First-principles data

When telluropalladinite (Pd9Te4) is calculated with DFT (r2SCAN), the Im ε_inter at ħω = 3 eV is 10 and the Im ε_inter at ħω = 5 eV is 5.7.
We ran DFT (r2SCAN) on SrPt2SnSb in No. 11 and found that its Im ε_inter at ħω = 0.5 eV is 43, its Im ε_inter at ħω = 0.75 eV is 28, its Im ε_inter at ħω = 1 eV is 25, its Im ε_inter at ħω = 1.25 eV is 22, its Im ε_inter at ħω = 1.5 eV is 18 and its Im ε_inter at ħω = 2 eV is 13.
When Co2ZnC in No. 166 is calculated with DFT (r2SCAN), the Im ε_inter at ħω = 0.5 eV is 15, the Im ε_inter at ħω = 0.75 eV is 31, the Im ε_inter at ħω = 1 eV is 34, the Im ε_inter at ħω = 1.25 eV is 40, the Im ε_inter at ħω = 1.5 eV is 20 and the Im ε_inter at ħω = 2 eV is 14.
We ran DFT (r2SCAN) on Pt4GaSb in P4/mmm and found that its Im ε_inter at ħω = 0.5 eV is 43, its Im ε_inter at ħω = 0.75 eV is 21, its Im ε_inter at ħω = 1 eV is 18, its Im ε_inter at ħω = 1.25 eV is 15, its Im ε_inter at ħω = 1.5 eV is 17 and its Im ε_inter at ħω = 2 eV is 16.
We ran DFT (r2SCAN) on ScZr2P3 in No. 62 and found that its Im ε_inter at ħω = 0.5 eV is 32, its Im ε_inter at ħω = 0.75 eV is 12, its Im ε_inter at ħω = 1 eV is 8.9, its Im ε_inter at ħω = 1.25 eV is 7.1, its Im ε_inter at ħω = 1.5 eV is 7.0 and its Im ε_inter at ħω = 2 eV is 7.4.
When ordered SrGe0.5Si0.5 in No. 11 is calculated with DFT (r2SCAN), the Im ε_inter at ħω = 0.5 eV is 10, the Im ε_inter at ħω = 0.75 eV is 10, the Im ε_inter at ħω = 1 eV is 11, the Im ε_inter at ħω = 1.25 eV is 5.2, the Im ε_inter at ħω = 1.5 eV is 5.1 and the Im ε_inter at ħω = 2 eV is 7.9.
We ran r²SCAN+rVV10 on Sb4PTe7 in P-3m1 and found that its Im ε_inter at ħω = 0.5 eV is 37, its Im ε_inter at ħω = 0.75 eV is 60, its Im ε_inter at ħω = 1 eV is 51, its Im ε_inter at ħω = 1.25 eV is 81, its Im ε_inter at ħω = 1.5 eV is 81 and its Im ε_inter at ħω = 2 eV is 45.
When CaScCu2 in No. 123 is calculated with DFT (r2SCAN), the Im ε_inter at ħω = 3 eV is 6.0 and the Im ε_inter at ħω = 5 eV is 6.7.
When NbFeRuSn in No. 216 is calculated with DFT (r2SCAN), the Im ε_inter at ħω = 3 eV is 25 and the Im ε_inter at ħω = 5 eV is 11.
We ran DFT (r2SCAN) on Y2Pt9Sb in No. 123 and found that its Im ε_inter at ħω = 3 eV is 19 and its Im ε_inter at ħω = 5 eV is 9.7.
When Ba2TiSe3S in Immm is calculated with r²SCAN+rVV10, the Im ε_inter at ħω = 0.5 eV is 2.7, the Im ε_inter at ħω = 0.75 eV is 1.5, the Im ε_inter at ħω = 1 eV is 2.6, the Im ε_inter at ħω = 1.25 eV is 5.3, the Im ε_inter at ħω = 1.5 eV is 9.8 and the Im ε_inter at ħω = 2 eV is 11.
When SrAu6Zn6 in No. 71 is calculated with DFT (r2SCAN), the Im ε_inter at ħω = 3 eV is 6.7 and the Im ε_inter at ħω = 5 eV is 4.7.
We ran DFT (r2SCAN) on Y9Mg5Ni4 in No. 123 and found that its Im ε_inter at ħω = 0.5 eV is 98, its Im ε_inter at ħω = 0.75 eV is 45, its Im ε_inter at ħω = 1 eV is 30, its Im ε_inter at ħω = 1.25 eV is 26, its Im ε_inter at ħω = 1.5 eV is 19 and its Im ε_inter at ħω = 2 eV is 14.
When Y2Cu4InGe3 in P-4m2 is calculated with DFT (r2SCAN), the Im ε_inter at ħω = 0.5 eV is 44, the Im ε_inter at ħω = 0.75 eV is 40, the Im ε_inter at ħω = 1 eV is 24, the Im ε_inter at ħω = 1.25 eV is 17, the Im ε_inter at ħω = 1.5 eV is 15 and the Im ε_inter at ħω = 2 eV is 19.
When YPd2Sn2 in No. 139 is calculated with DFT (r2SCAN), the Im ε_inter at ħω = 3 eV is 10 and the Im ε_inter at ħω = 5 eV is 7.6.
When Ta2Ru3Ga in No. 65 is calculated with DFT (r2SCAN), the Im ε_inter at ħω = 0.5 eV is 30, the Im ε_inter at ħω = 0.75 eV is 20, the Im ε_inter at ħω = 1 eV is 17, the Im ε_inter at ħω = 1.25 eV is 17, the Im ε_inter at ħω = 1.5 eV is 18 and the Im ε_inter at ħω = 2 eV is 21.
We ran r²SCAN+rVV10 on BaCuSb in P-6m2 and found that its Im ε_inter at ħω = 3 eV is 8.9 and its Im ε_inter at ħω = 5 eV is 6.6.
When Hf4MnCu in No. 123 is calculated with DFT (r2SCAN), the Im ε_inter at ħω = 3 eV is 16 and the Im ε_inter at ħω = 5 eV is 9.4.
We ran DFT (r2SCAN) on YTiCo2 in No. 123 and found that its Im ε_inter at ħω = 0.5 eV is 28, its Im ε_inter at ħω = 0.75 eV is 24, its Im ε_inter at ħω = 1 eV is 25, its Im ε_inter at ħω = 1.25 eV is 25, its Im ε_inter at ħω = 1.5 eV is 25 and its Im ε_inter at ħω = 2 eV is 23.
When Ca3Cu8Ga3 in No. 12 is calculated with DFT (r2SCAN), the Im ε_inter at ħω = 0.5 eV is 114, the Im ε_inter at ħω = 0.75 eV is 67, the Im ε_inter at ħω = 1 eV is 40, the Im ε_inter at ħω = 1.25 eV is 26, the Im ε_inter at ħω = 1.5 eV is 20 and the Im ε_inter at ħω = 2 eV is 13.
We ran DFT (r2SCAN) on CaMgIrSn in No. 36 and found that its Im ε_inter at ħω = 3 eV is 10 and its Im ε_inter at ħω = 5 eV is 5.8.
When Pd2NbGa in No. 123 is calculated with DFT (r2SCAN), the Im ε_inter at ħω = 0.5 eV is 48, the Im ε_inter at ħω = 0.75 eV is 29, the Im ε_inter at ħω = 1 eV is 26, the Im ε_inter at ħω = 1.25 eV is 24, the Im ε_inter at ħω = 1.5 eV is 23 and the Im ε_inter at ħω = 2 eV is 15.
When ScZr2InB in P4/mmm is calculated with DFT (r2SCAN), the Im ε_inter at ħω = 3 eV is 19 and the Im ε_inter at ħω = 5 eV is 10.
When SrIn5 in No. 191 is calculated with DFT (r2SCAN), the Im ε_inter at ħω = 0.5 eV is 100, the Im ε_inter at ħω = 0.75 eV is 90, the Im ε_inter at ħω = 1 eV is 68, the Im ε_inter at ħω = 1.25 eV is 56, the Im ε_inter at ħω = 1.5 eV is 44 and the Im ε_inter at ħω = 2 eV is 19.
We ran DFT (r2SCAN) on Nb5P4 in No. 87 and found that its Im ε_inter at ħω = 3 eV is 16 and its Im ε_inter at ħω = 5 eV is 11.
When Y2MnAlC in No. 123 is calculated with DFT (r2SCAN), the Im ε_inter at ħω = 0.5 eV is 12, the Im ε_inter at ħω = 0.75 eV is 13, the Im ε_inter at ħω = 1 eV is 28, the Im ε_inter at ħω = 1.25 eV is 24, the Im ε_inter at ħω = 1.5 eV is 18 and the Im ε_inter at ħω = 2 eV is 19.
When Sr2ZnAl7 in No. 115 is calculated with DFT (r2SCAN), the Im ε_inter at ħω = 3 eV is 21 and the Im ε_inter at ħω = 5 eV is 4.1.
We ran DFT (r2SCAN) on HoMn2Si2 in No. 139 and found that its Im ε_inter at ħω = 0.5 eV is 29, its Im ε_inter at ħω = 0.75 eV is 32, its Im ε_inter at ħω = 1 eV is 29, its Im ε_inter at ħω = 1.25 eV is 23, its Im ε_inter at ħω = 1.5 eV is 22 and its Im ε_inter at ħω = 2 eV is 17.
We ran r²SCAN+rVV10 on Ba2NiSb2 in C2/m and found that its Im ε_inter at ħω = 0.5 eV is 14, its Im ε_inter at ħω = 0.75 eV is 6.3, its Im ε_inter at ħω = 1 eV is 6.0, its Im ε_inter at ħω = 1.25 eV is 15, its Im ε_inter at ħω = 1.5 eV is 15 and its Im ε_inter at ħω = 2 eV is 9.6.
When Ni8GeSi2 in Immm is calculated with DFT (r2SCAN), the Im ε_inter at ħω = 0.5 eV is 75, the Im ε_inter at ħω = 0.75 eV is 67, the Im ε_inter at ħω = 1 eV is 52, the Im ε_inter at ħω = 1.25 eV is 41, the Im ε_inter at ħω = 1.5 eV is 31 and the Im ε_inter at ħω = 2 eV is 17.
We ran DFT (r2SCAN) on Dy3Sc2S7 in No. 12 and found that its Im ε_inter at ħω = 3 eV is 0.97 and its Im ε_inter at ħω = 5 eV is 7.9.
We ran DFT (r2SCAN) on Th2U2N7 in No. 227 and found that its Im ε_inter at ħω = 0.5 eV is 24, its Im ε_inter at ħω = 0.75 eV is 16, its Im ε_inter at ħω = 1 eV is 4.3, its Im ε_inter at ħω = 1.25 eV is 2.7, its Im ε_inter at ħω = 1.5 eV is 1.7 and its Im ε_inter at ħω = 2 eV is 1.7.